With r2SCAN+rVV10, we obtain for Si(100) slab with HCl uptake of 5.1 molecules per square nanometre, built from the bare p(2×2) surface with buckled dimers (1.18 nm² supercell) (remark: a rebuilt layer, which a real surface needn't reach) a mean Bader charge (added H bonded to 1 Si) of -0.66 e and a mean H-Si bond length (added H bonded to 1 Si) of 1.484 Å.
With r2SCAN+rVV10, we obtain for bare NiAl(110) following hydrogen adsorption, 17.3 × 10¹⁴ cm⁻² H added (0.92 nm² supercell) a mean Bader charge (added H bonded to 1 Al and 1 Ni) of -0.56 e, a mean H-Ni bond length (added H bonded to 1 Al and 1 Ni) of 1.564 Å and a mean H-Al bond length (added H bonded to 1 Al and 1 Ni) of 1.828 Å.
Calculations on a rearranged configuration of a-InGaZnO4 with surface OH after HCl adsorption at 5.2 molecules/nm² (1.16 nm² supercell) with r2SCAN+rVV10 (remark: a rebuilt layer, which a real surface needn't reach; one patch of a glass that a learned potential made) yield a mean Bader charge (added H bonded to 1 O) of 0.62 e and a mean H-O bond length (added H bonded to 1 O) of 0.981 Å.
With r2SCAN+rVV10, we obtain for initially bare Al(111), after adsorbing 14.5 O per nm² (0.83 nm² cell) a mean Bader charge (added O bonded to 3 Al, in an fcc hollow) of -1.78 e and a mean O-Al bond length (added O bonded to 3 Al, in an fcc hollow) of 1.780 Å.
With r2SCAN+rVV10, we obtain for initially clean a-Al2O3 after O → 2 F exchange at 7.2 O sites per nm² (1.11 nm² supercell) (remark: a rebuilt layer, which a real surface needn't reach; one patch of a glass that a learned potential made; the slab may be too thin) a mean Bader charge (added F bonded to 2 Al) of -0.90 e and a mean F-Al bond length (added F bonded to 2 Al) of 1.823 Å.
With r2SCAN+rVV10, we obtain for the reconstructed fluorinated monoclinic HfO2(-111) surface bearing F, after replacement of 1.5 O atoms per nm² with 2 F each (1.31 nm² supercell) (remark: a rebuilt layer, which a real surface needn't reach) a mean Bader charge (added F bonded to 2 Hf) of -0.76 e and a mean F-Hf bond length (added F bonded to 2 Hf) of 2.124 Å.
With r2SCAN+rVV10, we obtain for Cl-substituted α-quartz SiO2(0001) (3.5 O nm⁻² removed from the clean siloxane surface, 2 Cl added per O removed) (1.44 nm² supercell) (remark: a rebuilt layer, which a real surface needn't reach) a mean Bader charge (added Cl bonded to 1 Si) of -0.78 e and a mean Cl-Si bond length (added Cl bonded to 1 Si) of 2.019 Å.
Calculations on bare Ru(0001) following fluorine adsorption, 11.9 × 10¹⁴ cm⁻² F added (0.76 nm² supercell) with r2SCAN+rVV10 yield a mean Bader charge (added F bonded to 1 Ru) of -0.56 e and a mean F-Ru bond length (added F bonded to 1 Ru) of 1.893 Å.
Calculations on initially bare Mo(100), after adsorbing 5.1 S per nm² (0.79 nm² cell) with r2SCAN+rVV10 (remark: r2SCAN+rVV10's magnetism here may be an artefact) yield a mean Bader charge (added S bonded to 5 Mo) of -1.08 e and a mean S-Mo bond length (added S bonded to 5 Mo) of 2.491 Å.
With r2SCAN+rVV10, we obtain for AlN(10-10), with one NH2 on each top Al and one H on each top N, after adsorbing 8.6 HF per nm² (0.93 nm² cell) (remark: a rebuilt layer, which a real surface needn't reach) a mean Bader charge (added F bonded to 1 Al) of -0.89 e and a mean F-Al bond length (added F bonded to 1 Al) of 1.739 Å.
With r2SCAN+rVV10, we obtain for TiN(111), with a full layer of O in the places of the next N, after adsorbing 6.5 Cl per nm² (0.93 nm² supercell) (remark: a rebuilt layer, which a real surface needn't reach) a mean Bader charge (added Cl bonded to 1 Ti) of -0.51 e and a mean Cl-Ti bond length (added Cl bonded to 1 Ti) of 2.196 Å.
Calculations on bare Ir(111) following bromine adsorption, 15.7 × 10¹⁴ cm⁻² Br added (0.76 nm² supercell) with r2SCAN+rVV10 (remark: a rebuilt layer, which a real surface needn't reach) yield a mean Bader charge (added Br bonded to 1 Ir) of -0.26 e and a mean Br-Ir bond length (added Br bonded to 1 Ir) of 2.438 Å.
Calculations on initially clean Ge(100)-p(2×2) with buckled dimers after adsorption of 9.4 O atoms per nm² (1.28 nm² supercell) with r2SCAN+rVV10 (remark: a rebuilt layer, which a real surface needn't reach) yield a mean Bader charge (added O bonded to 2 Ge, with at least one of those over 0.6 Å above it) of -1.27 e and a mean O-Ge bond length (added O bonded to 2 Ge, with at least one of those over 0.6 Å above it) of 1.802 Å.
Calculations on initially clean monoclinic ZrO2(-111) with 1.5 HCl per nm² adsorbed (1.33 nm² supercell) with r2SCAN+rVV10 yield a mean Bader charge (added Cl bonded to 1 Zr) of -0.73 e and a mean Cl-Zr bond length (added Cl bonded to 1 Zr) of 2.588 Å.
Calculations on bare Pt(111) following oxygen adsorption, 15.0 × 10¹⁴ cm⁻² O added (0.80 nm² supercell) with r2SCAN+rVV10 (remark: a rebuilt layer, which a real surface needn't reach; r2SCAN+rVV10's magnetism here may be an artefact) yield a mean Bader charge (added O bonded to 3 Pt) of -0.80 e and a mean O-Pt bond length (added O bonded to 3 Pt) of 2.030 Å.
With r2SCAN+rVV10, we obtain for initially bare bixbyite Y2O3(111), after adsorbing 3.1 HF per nm² (1.94 nm² cell) a mean Bader charge (added F bonded to 2 Y) of -0.85 e and a mean F-Y bond length (added F bonded to 2 Y) of 2.327 Å.